DFT results

Q: What does RPBE give for neutral Li_i in gallium phosphide in R-3m, No. 166 (28-atom supercell, Ga-rich conditions) (remark: doubtful: it includes the strain energy of another functional's geometry)?
A: The E_form is 0.80 eV.

Q: What does DFT (PBE) give for a neutral C interstitial in LaPd2Zn in P63/mmc (32-atom cell, from the pure elements) (remark: doubtful: it includes the strain energy of another functional's geometry)?
A: The E_form is 2.62 eV.